First-principles data

Compound & Symmetry & Case & Method & Remark & Result \\
\hline
t-zirconia & - & C interstitial defect & DD-RSH-CAM & - & shortest C–O bond length, q = +4 1.35 Å; shortest C–O bond length, q = +2 1.27 Å; shortest C–O bond length, q = 0 1.42 Å \\
ferroelectric lithium niobate & - & C-for-O substitution & DD-RSH-CAM & - & shortest C–O bond length, q = +4 1.26 Å; C displacement from the ideal lattice site, charge state +4 1.65 Å; shortest C–Nb bond length, q = -2 1.87 Å; C displacement from the ideal lattice site, charge state -2 0.09 Å \\
corundum-type gallium oxide & - & C-for-Ga substitution & HSE06 hybrid DFT & - & shortest C–O bond length, q = +1 1.29 Å; C displacement from the ideal lattice site, charge state +1 0.82 Å \\
anatase TiO2 & I41/amd & interstitial C & DD-RSH-CAM & this charge state isn't settled & shortest C–O bond length, q = +4 1.26 Å; shortest C–O bond length, q = +3 1.26 Å; shortest C–O bond length, q = 0 1.20 Å \\
PZT 50/50 (Pb2ZrTiO6) & R3m, #160 & C-for-Pb substitution, on the 3a site with 9 O neighbours at a mean 2.77 Å & r2SCAN meta-GGA & this charge state isn't settled & shortest C–O bond length, q = -4 1.48 Å; C displacement from the ideal lattice site, charge state -4 2.27 Å \\
tetragonal perovskite barium titanate & - & C-for-O substitution, on the 2c site with 2 Ti neighbours at a mean 1.99 Å & r2SCAN meta-GGA & the perfect host is probably unstable at 0 K & shortest C–O bond length, q = +4 1.28 Å; C displacement from the ideal lattice site, charge state +4 1.01 Å; shortest C–Ti bond length, q = -2 1.89 Å; C displacement from the ideal lattice site, charge state -2 0.02 Å \\
cubic Y2O3 & Ia-3 & C on Y's site, on the 24d site with 6 O neighbours at a mean 2.28 Å & r2SCAN meta-GGA & - & shortest C–O bond length, q = +1 1.28 Å; C displacement from the ideal lattice site, charge state +1 1.22 Å; shortest C–O bond length, q = -1 1.30 Å; C displacement from the ideal lattice site, charge state -1 1.75 Å; shortest C–O bond length, q = -2 1.39 Å; C displacement from the ideal lattice site, charge state -2 1.92 Å \\
hexagonal lanthanum oxide & - & C-for-O substitution, on the 1a site with 6 La + 6 O neighbours at a mean 2.94 Å & DD-RSH-CAM & - & shortest C–O bond length, q = +6 1.26 Å; C displacement from the ideal lattice site, charge state +6 0.76 Å; shortest C–O bond length, q = +4 1.29 Å; C displacement from the ideal lattice site, charge state +4 0.38 Å; shortest C–O bond length, q = +2 1.32 Å; C displacement from the ideal lattice site, charge state +2 0.04 Å \\
cubic strontium titanate & - & C interstitial defect & r2SCAN meta-GGA & the perfect host is probably unstable at 0 K; this charge state isn't settled & shortest C–O bond length, q = +4 1.29 Å; shortest C–O bond length, q = -1 1.33 Å; shortest C–O bond length, q = -2 1.39 Å \\
magnesium aluminate spinel & Fd-3m, #227 & C-for-Mg substitution & DD-RSH-CAM & - & shortest C–O bond length, q = +2 1.28 Å; C displacement from the ideal lattice site, charge state +2 0.71 Å; shortest C–O bond length, q = 0 1.32 Å; C displacement from the ideal lattice site, charge state 0 1.29 Å; shortest C–O bond length, q = -1 1.20 Å; C displacement from the ideal lattice site, charge state -1 1.50 Å \\
rutile GeO2 & P42/mnm & interstitial C & r2SCAN meta-GGA & - & shortest C–O bond length, q = +4 1.29 Å; shortest C–O bond length, q = +2 1.42 Å; shortest C–O bond length, q = 0 1.22 Å \\
HZO (HfZrO4) & P21, #4 & C-for-O substitution, an ordered alloy, on the 2a site with 2 Zr + 2 Hf + 4 O neighbours at a mean 2.38 Å & r2SCAN meta-GGA & this charge state isn't settled & shortest C–O bond length, q = +6 1.38 Å; C displacement from the ideal lattice site, charge state +6 1.87 Å; shortest C–O bond length, q = +4 1.42 Å; C displacement from the ideal lattice site, charge state +4 1.43 Å; shortest C–O bond length, q = +3 1.40 Å; C displacement from the ideal lattice site, charge state +3 1.51 Å \\
rutile tin dioxide & P42/mnm, #136 & C-for-O substitution & r2SCAN meta-GGA & this charge state isn't settled & shortest C–O bond length, q = +6 1.27 Å; C displacement from the ideal lattice site, charge state +6 1.96 Å; shortest C–O bond length, q = +4 1.30 Å; C displacement from the ideal lattice site, charge state +4 2.98 Å; shortest C–O bond length, q = +3 1.29 Å; C displacement from the ideal lattice site, charge state +3 3.02 Å \\
rhombohedral yttrium oxyfluoride & - & C-for-Y substitution & r2SCAN meta-GGA & - & shortest C–O bond length, q = +1 1.28 Å; C displacement from the ideal lattice site, charge state +1 1.25 Å; shortest C–O bond length, q = -1 1.33 Å; C displacement from the ideal lattice site, charge state -1 1.52 Å; shortest C–O bond length, q = -2 1.42 Å; C displacement from the ideal lattice site, charge state -2 1.64 Å \\
HfO2 & Pca21 & C on O's site, on the 4a site with 4 Hf + 3 O neighbours at a mean 2.33 Å & DD-RSH-CAM & this charge state isn't settled & shortest C–O bond length, q = +6 1.35 Å; C displacement from the ideal lattice site, charge state +6 1.87 Å; shortest C–O bond length, q = +4 1.39 Å; C displacement from the ideal lattice site, charge state +4 1.43 Å; shortest C–O bond length, q = +3 1.38 Å; C displacement from the ideal lattice site, charge state +3 1.55 Å \\